r²SCAN predicts that the interface between LaS and SiGe(001) has an interface energy of 0.50 J/m². r²SCAN gives the interface between IrO2 and 4H-SiC(0001) an interface energy of -3.34 J/m². r²SCAN predicts that the interface between ZrMo2 and c-BN(001) has an interface energy of 3.23 J/m². r²SCAN gives the interface between TaC and GaSb(110) an interface energy of 1.44 J/m². r²SCAN gives the interface between TaIr and 4H-SiC(000-1) an interface energy of 1.14 J/m². r²SCAN gives the interface between Yb3Si5 and CdZnTe2(001) an interface energy of -0.19 J/m². r²SCAN predicts that Gd on CdSe(0001) has an interface energy of -3.01 J/m². r²SCAN predicts that the interface between V3Pd and Si(110) has an interface energy of -0.11 J/m². r²SCAN predicts that Er3Si5 on Si(001), with segregated Ba has an interface energy of 0.68 J/m². r²SCAN gives the interface between ZrB2 and α-Ga2O3(0001) an interface energy of -1.84 J/m². r²SCAN predicts that the interface between MoPt2Si3 and InP(110) has an interface energy of 1.01 J/m². r²SCAN predicts that the interface between LaNi5 and AlGaN2(000-1) has an interface energy of 1.42 J/m². r²SCAN gives NiAs2 on β-Ga2O3(001) an interface energy of 1.53 J/m². r²SCAN predicts that the interface between IrGa and diamond(110) has an interface energy of 3.46 J/m². r²SCAN predicts that the interface between TaIr and O-terminated diamond(111) has an interface energy of -3.25 J/m². r²SCAN gives the interface between BaSi and Si(111), with interfacial P an interface energy of 0.12 J/m². r²SCAN gives the interface between MoIr and AlGaN2(000-1) an interface energy of 2.65 J/m². r²SCAN predicts that the interface between ErAs and GaAs(001) has an interface energy of 0.88 J/m². r²SCAN predicts that the interface between V3B2 and AlAs(001) has an interface energy of 1.28 J/m². r²SCAN gives the interface between V3Si and Si(001), with interfacial Ge an interface energy of 1.16 J/m². r²SCAN gives the interface between NbSi2 and GaAs(110) an interface energy of 1.34 J/m². r²SCAN predicts that HfPt3 on AlP(001) has an interface energy of 0.95 J/m². r²SCAN predicts that the interface between Er3Si5 and Si(001), with interfacial Sc has an interface energy of 0.55 J/m². r²SCAN predicts that the interface between ErGa3 and InP(001) has an interface energy of -0.01 J/m².